Computed values

We ran Ziman's formula (on r²SCAN's electron-phonon coupling, with PBEsol's spin-orbit correction) on Pt4TeSe3 (R3m) (spin-orbit: if heavy) and found that its relative increase in electron-phonon resistivity with temperature at 300 K in r²SCAN (spin-orbit correction included, if any) is 0.352 % per K.
When Zr2CI2 (P-3m1) (spin-orbit: if heavy) is calculated with Ziman's formula (on r²SCAN's electron-phonon coupling, with PBEsol's spin-orbit correction), the relative increase in electron-phonon resistivity with temperature at 300 K in r²SCAN (spin-orbit correction included, if any) is 0.421 % per K.
We ran Ziman's formula (on r²SCAN's electron-phonon coupling, with PBEsol's spin-orbit correction) on HfBeSi (P63/mmc) (spin-orbit: if heavy) and found that its relative increase in electron-phonon resistivity with temperature at 300 K in r²SCAN (spin-orbit correction included, if any) is 0.425 % per K.
When Cu3BeTe4 (I-42m) (spin-orbit: if heavy) is calculated with Ziman's formula (on r²SCAN's electron-phonon coupling, with PBEsol's spin-orbit correction), the relative increase in electron-phonon resistivity with temperature at 300 K in r²SCAN (spin-orbit correction included, if any) is 0.352 % per K.
When CsCl-type TaMo (spin-orbit: if heavy) is calculated with Ziman's formula (on r²SCAN's electron-phonon coupling, with PBEsol's spin-orbit correction), the relative increase in electron-phonon resistivity with temperature at 300 K in r²SCAN (spin-orbit correction included, if any) is 0.370 % per K.
We ran Ziman's formula (on r²SCAN's electron-phonon coupling, with PBEsol's spin-orbit correction) on tetragonal Ta5Si3 (spin-orbit: if heavy) and found that its relative increase in electron-phonon resistivity with temperature at 300 K in r²SCAN (spin-orbit correction included, if any) is 0.373 % per K.
We ran Ziman's formula (on r²SCAN's electron-phonon coupling, with PBEsol's spin-orbit correction) on TaVMo2 (Fm-3m) (spin-orbit: if heavy) and found that its relative increase in electron-phonon resistivity with temperature at 300 K in r²SCAN (spin-orbit correction included, if any) is 0.379 % per K.
We ran Ziman's formula (on r²SCAN's electron-phonon coupling, with PBEsol's spin-orbit correction) on Ag2Au3 (P4/m) and found that its relative increase in electron-phonon resistivity with temperature at 300 K in r²SCAN (spin-orbit correction included, if any) is 0.343 % per K.
We ran Ziman's formula (on r²SCAN's electron-phonon coupling, with PBEsol's spin-orbit correction) on ScZr4Os5 (R-3m) (spin-orbit: if heavy) and found that its relative increase in electron-phonon resistivity with temperature at 300 K in r²SCAN (spin-orbit correction included, if any) is 0.367 % per K.
We ran Ziman's formula (on r²SCAN's electron-phonon coupling, with PBEsol's spin-orbit correction) on Rh3AlBi2 (P-62m) (spin-orbit: if heavy) and found that its relative increase in electron-phonon resistivity with temperature at 300 K in r²SCAN (spin-orbit correction included, if any) is 0.346 % per K.
We ran Ziman's formula (on r²SCAN's electron-phonon coupling, with PBEsol's spin-orbit correction) on TaMo2 (P-3m1) (spin-orbit: if heavy) and found that its relative increase in electron-phonon resistivity with temperature at 300 K in r²SCAN (spin-orbit correction included, if any) is 0.378 % per K.
We ran Ziman's formula (on r²SCAN's electron-phonon coupling, with PBEsol's spin-orbit correction) on Hf4B4BiS (P-6m2) (spin-orbit: if heavy) and found that its relative increase in electron-phonon resistivity with temperature at 300 K in r²SCAN (spin-orbit correction included, if any) is 0.382 % per K.
When Co2PdTe4 (Fd-3m) is calculated with Ziman's formula (on r²SCAN's electron-phonon coupling, with PBEsol's spin-orbit correction), the relative increase in electron-phonon resistivity with temperature at 300 K in r²SCAN (spin-orbit correction included, if any) is 0.360 % per K.
We ran Ziman's formula (on r²SCAN's electron-phonon coupling, with PBEsol's spin-orbit correction) on Y3Bi2Te (Immm) and found that its relative increase in electron-phonon resistivity with temperature at 300 K in r²SCAN (spin-orbit correction included, if any) is 0.350 % per K.
We ran Ziman's formula (on r²SCAN's electron-phonon coupling, with PBEsol's spin-orbit correction) on CsTi4Ge2Si2Te4 (C222) and found that its relative increase in electron-phonon resistivity with temperature at 300 K in r²SCAN (spin-orbit correction included, if any) is 0.391 % per K.
When ScHf4N4 (I4/m) is calculated with Ziman's formula (on r²SCAN's electron-phonon coupling, with PBEsol's spin-orbit correction), the relative increase in electron-phonon resistivity with temperature at 300 K in r²SCAN (spin-orbit correction included, if any) is 0.437 % per K.
When Ni2PtSn4 (R-3m) (spin-orbit: if heavy) is calculated with Ziman's formula (on r²SCAN's electron-phonon coupling, with PBEsol's spin-orbit correction), the relative increase in electron-phonon resistivity with temperature at 300 K in r²SCAN (spin-orbit correction included, if any) is 0.353 % per K.
We ran Ziman's formula (on r²SCAN's electron-phonon coupling, with PBEsol's spin-orbit correction) on orthorhombic Ag3Sn and found that its relative increase in electron-phonon resistivity with temperature at 300 K in r²SCAN (spin-orbit correction included, if any) is 0.343 % per K.
When Heusler MgNi2Sn (spin-orbit: if heavy) is calculated with Ziman's formula (on r²SCAN's electron-phonon coupling, with PBEsol's spin-orbit correction), the relative increase in electron-phonon resistivity with temperature at 300 K in r²SCAN (spin-orbit correction included, if any) is 0.352 % per K.
We ran Ziman's formula (on r²SCAN's electron-phonon coupling, with PBEsol's spin-orbit correction) on Ta3Os (P4/mmm) (spin-orbit: if heavy) and found that its relative increase in electron-phonon resistivity with temperature at 300 K in r²SCAN (spin-orbit correction included, if any) is 0.362 % per K.
When Pt7Te2Se6 (P-3m1) (spin-orbit: if heavy) is calculated with Ziman's formula (on r²SCAN's electron-phonon coupling, with PBEsol's spin-orbit correction), the relative increase in electron-phonon resistivity with temperature at 300 K in r²SCAN (spin-orbit correction included, if any) is 0.353 % per K.
We ran Ziman's formula (on r²SCAN's electron-phonon coupling, with PBEsol's spin-orbit correction) on ScPt2Zn (I4/mmm) (spin-orbit: if heavy) and found that its relative increase in electron-phonon resistivity with temperature at 300 K in r²SCAN (spin-orbit correction included, if any) is 0.358 % per K.
We ran Ziman's formula (on r²SCAN's electron-phonon coupling, with PBEsol's spin-orbit correction) on Hf3C2O (P-3m1) (spin-orbit: if heavy) and found that its relative increase in electron-phonon resistivity with temperature at 300 K in r²SCAN (spin-orbit correction included, if any) is 0.423 % per K.
When WMoAlB2 (Cmcm) (spin-orbit: if heavy) is calculated with Ziman's formula (on r²SCAN's electron-phonon coupling, with PBEsol's spin-orbit correction), the relative increase in electron-phonon resistivity with temperature at 300 K in r²SCAN (spin-orbit correction included, if any) is 0.442 % per K.
We ran Ziman's formula (on r²SCAN's electron-phonon coupling, with PBEsol's spin-orbit correction) on Cs2Au5In8 (P3m1) (spin-orbit: if heavy) and found that its relative increase in electron-phonon resistivity with temperature at 300 K in r²SCAN (spin-orbit correction included, if any) is 0.341 % per K.
When Pt3B2 (R-3c) (spin-orbit: if heavy) is calculated with Ziman's formula (on r²SCAN's electron-phonon coupling, with PBEsol's spin-orbit correction), the relative increase in electron-phonon resistivity with temperature at 300 K in r²SCAN (spin-orbit correction included, if any) is 0.380 % per K.
We ran Ziman's formula (on r²SCAN's electron-phonon coupling, with PBEsol's spin-orbit correction) on Hf2SnB (P6_3/mmc) (spin-orbit: if heavy) and found that its relative increase in electron-phonon resistivity with temperature at 300 K in r²SCAN (spin-orbit correction included, if any) is 0.371 % per K.
We ran Ziman's formula (on r²SCAN's electron-phonon coupling, with PBEsol's spin-orbit correction) on Mo3P2Te2 (R3m) (spin-orbit: if heavy) and found that its relative increase in electron-phonon resistivity with temperature at 300 K in r²SCAN (spin-orbit correction included, if any) is 0.389 % per K.
When Hf4CN3 (Pm-3m) (spin-orbit: if heavy) is calculated with Ziman's formula (on r²SCAN's electron-phonon coupling, with PBEsol's spin-orbit correction), the relative increase in electron-phonon resistivity with temperature at 300 K in r²SCAN (spin-orbit correction included, if any) is 0.422 % per K.
When OsIr3Al4 (R-3m) is calculated with Ziman's formula (on r²SCAN's electron-phonon coupling, with PBEsol's spin-orbit correction), the relative increase in electron-phonon resistivity with temperature at 300 K in r²SCAN (spin-orbit correction included, if any) is 0.402 % per K.
When Ir3Sn2Ge (P-62m) (spin-orbit: if heavy) is calculated with Ziman's formula (on r²SCAN's electron-phonon coupling, with PBEsol's spin-orbit correction), the relative increase in electron-phonon resistivity with temperature at 300 K in r²SCAN (spin-orbit correction included, if any) is 0.352 % per K.
When NiAs-type ScTe (P6_3/mmc) (spin-orbit: if heavy) is calculated with Ziman's formula (on r²SCAN's electron-phonon coupling, with PBEsol's spin-orbit correction), the relative increase in electron-phonon resistivity with temperature at 300 K in r²SCAN (spin-orbit correction included, if any) is 0.358 % per K.